Computed values

Crystal & Space group & Theory & Calculated smallest direct gap [eV] \\
\hline
ordered TlMg$_{0.5}$Zn$_{0.5}$H$_{3}$ & Fm$\bar{3}$m & mBJ & 2.367 \\
Bi2S2Te & I41md & HSE06@PBE & 1.841 \\